Simulation summary

compound; case; method; remark; O 1s XPS binding energy shift (initial-state approximation) referenced to the mean of all O sites in the defect-free film [eV]; initial-state ΔBE(O 1s) vs. the same atom without the defect [eV]
amorphous InGaZnO_x (In/Ga/Zn molar ratio 2/1/3); "O atom (bonded to 2 In and 2 Zn; 2.98 Å from the defect) at an O vacancy (charge 0; the missing O was bonded to 1 In, 1 Ga and 1 Zn; nearest metals Ga at 1.7 Å, Zn at 1.7 Å, In at 2.2 Å, In at 3.0 Å and Zn at 3.3 Å)"; r2SCAN; "not checked against measurements; a learned potential made the glass; with the core hole its sign may differ"; 0.25; 0.09